DFT results

[r²SCAN+D3(BJ)] BiSbO4 in I41/a: ΔEf = -1.43 eV per atom
[DFT (PBEsol)] LaYRu2Ge2Si4 in Amm2: lowest zone-center optical phonon frequency (negative if imaginary) = 93.34 cm-1
[PET-MAD-S 1.6+D3(BJ) (machine-learned potential)] Ca4S3Se in Pm-3m: κl,avg (300 K) = 15.68 W/m·K, orientation-averaged phonon thermal conductivity at 300 K for isotopically pure material = 16.40 W/m·K
[DFT (PBEsol)] lithium silver strontium arsenide (Li3AgSr4As4) in I-42m (remark: doubtful): CBM effective mass = 0.25 mₑ